OsB₂ (osmium diboride) (R3̄m, #166)
functional: r2SCAN meta-GGA
magnetic moment: 0.0 μ_B/atom

CuAu(SeO3)2 (P21/c)
functional: r2SCAN meta-GGA
magnetic moment: 0.0 μ_B/atom

Ge1 Mn4 P3 Sr2 (P4/mmm, #123)
functional: r2SCAN meta-GGA
magnetic moment: 0.0 μ_B/atom

copper magnesium aluminum telluride Cu₂MgAl₂Te₅ (C2, #5)
functional: r2SCAN meta-GGA
magnetic moment: 0.0 μ_B/atom